Simulation summary

hybrid DFT (HSE06) run on hydrogen interstitial close to the amorphous HfO2/amorphous SiO2 interface, within amorphous SiO2, 0.7 Å off interface 2, attached to 1 O in charge state q = +1, to 1 Hf in charge state q = -1 (remark: one site in one model; its depth differs with its charge; this method missed its lab check) finished: transition level above valence band of amorphous HfO2 (+1/-1) = 3.79 eV, transition level below conduction band of amorphous HfO2 (+1/-1) = 1.77 eV, transition level above valence band of amorphous SiO2 (+1/-1) = 4.26 eV, transition level below conduction band of amorphous SiO2 (+1/-1) = 3.21 eV